DD-r2SCANH with spin-orbit coupling gives Be2Al2Te5 (space group Imm2) a calculated Eg of 1.75 eV.
r2SCAN gives Y6MoO12 (space group R-3) an ε∞ of 4.46, a lowest optical phonon frequency ω_opt(Γ) of 112 cm-1 and an ω_max(Γ) with LO–TO splitting of 761 cm-1.
r2SCAN, of the electrons alone, at long wavelengths predicts that NdTlS2 (space group Fd-3m) has a refraction index of 2.592 and a birefringence of 0.000.
HSE06 predicts that HgSO4 (mercury(II) sulfate) (space group Pmn21) has a calculated Eg^dir of 3.72 eV.
r2SCAN+rVV10 with independent particles and HSE06's gap, where absorption reaches 1 per μm predicts that GaTeCl (space group Pnnm) (gap: HSE06, wavelength: 589, thickness: 500) (remark: by direct transitions alone, 0.15 eV above the indirect gap) has a photon energy at which the absorption coefficient reaches 1 μm⁻¹ of 3.18 eV.
r2SCAN gives SnThBa2O6 (space group C2/m) an ε∞ (r2SCAN) of 4.07.
r2SCAN gives Ti4Mg2C3O3 (space group Pmma) a total magnetic moment per atom of 0.00 μ_B/atom.
PBEsol predicts that IrYC2 (space group Amm2) has a heat of formation of -0.32 eV/atom.